HfTiSn2S8 (C2/m), +1.5% shear strain between [100] and [010]
functional: GGA-PBE
energy relative to the unstrained cell: 0.438 meV/atom
shear stress: 0.403 GPa

rock-salt calcium oxide (Fm-3m), pressurized to 6 GPa
functional: GW (G0W0@PBE)
theoretical band gap: 5.93 eV
measured: CaO (Fm-3m) at ambient pressure: band gap = 7.0 eV

CsRbZrF<sub>6</sub> (cesium rubidium zirconium fluoride) (P-3m1), -1.5% [1-100] uniaxial strain
functional: r²SCAN
remark: doubtful: the result may have an error that comes from the set-up or the analysis
electron effective mass: 5.04 electron masses

Fe-Co-Pt compound Fe<sub>4</sub>Co<sub>3</sub>Pt (P4/mmm), biaxial ε<sub>∥</sub> = +2%, (100) plane
functional: GGA-PBE
theoretical band gap: 0.00 eV

Ti<sub>4</sub>VCN<sub>4</sub> (Immm), biaxial ε<sub>∥</sub> = -0.5%, (001) plane
functional: r²SCAN
density of states within about 0.2 eV of the Fermi level: 0.449 states/eV per atom
energy relative to the unstrained cell: 1.012 meV/atom
mean in-plane stress, positive in tension: -3.208 GPa

ZnBi<sub>2</sub>GeO<sub>6</sub> (R3)
functional: GGA-PBEsol
density: 8.877 g/cm³
mean distance to the nearest neighbour: 2.007 Å
lattice constant a: 5.555 Å
lattice constant c: 13.69 Å
mean distance from the Ge site to its 6 nearest neighbours: 1.925 Å

Mo-Ir-Cu compound Mo<sub>2</sub>IrCu (Pmm2), pressurized to 6 GPa
functional: GGA-PBEsol
longest distance from Ir to its first shell of neighbours: 2.774 Å
change in volume: -1.994 %

Zn<sub>2</sub>CrGaO<sub>5</sub> (zinc chromium gallium oxide) (P6<sub>3</sub>/mmc)
functional: r²SCAN
largest spin moment on one atom: 2.990 μB

BaTi<sub>2</sub>SnS<sub>6</sub> (barium titanium tin sulfide) (P4/mmm), pressurized to 2 GPa
functional: PET-OMat-S (machine-learned potential)
volume: 21.5 Å³ per atom

GaNbTaO<sub>6</sub> (gallium niobium tantalum oxide) (P4<sub>2</sub>nm), pressurized to 7.5 GPa
functional: PET-OMAD-S (machine-learned potential)
volume: 10.7 Å³ per atom

Zn<sub>2</sub>SeTe (P-4m2)
functional: GGA-PBE
remark: without LO-TO splitting
highest zone-center phonon: 199 cm⁻¹

Cs2Cu2Cl3Br3 (Cm), +0.8% uniaxial strain along [010]
functional: GGA-PBEsol
volume: 28.2 Å³ per atom